Simulation summary

crystal; symmetry; case; theory; result
Nb2Ru2GeSi; Pmc2_1; -; r2SCAN; density of states within about 0.4 eV of the Fermi level 0.624 states/eV per atom
FeTi2Ga2; P4/mbm; -; PBEsol; volume 14.6 Å³ per atom
CdPb2Sn3Te5Se; Cm; -; PET-MAD-S 1.6 (machine-learned potential); "shear modulus (Hill average) 14.28 GPa; Young's modulus (Hill average) 36.52 GPa; Poisson's ratio (Hill average) 0.279; longitudinal speed of sound in a polycrystal 2.607 km/s; transverse speed of sound in a polycrystal 1.444 km/s; elastic Debye temperature 150.3 K"
Fe6IrGa; R-3m; -; HSE06; theoretical band gap 0.00 eV
Ba6AlSbP; P-6; -; r2SCAN; density of states within about 0.2 eV of the Fermi level 0.720 states/eV per atom
Ca3Au2AgTl3; P-62m; +3% biaxial strain in the (0001) plane; r2SCAN; strain normal to the (0001) plane -3.503 %
Ga8Si3GeO4; C2; ε_biax = +3% in the (100) plane, all other strains zero; PBEsol; "density of states within about 0.4 eV of the Fermi level 0.120 states/eV per atom; energy relative to the unstrained cell 18.05 meV/atom; mean in-plane stress, positive in tension 5.574 GPa"
LuAlB2O6; R-3; -; PBEsol; formation energy -2.99 eV per atom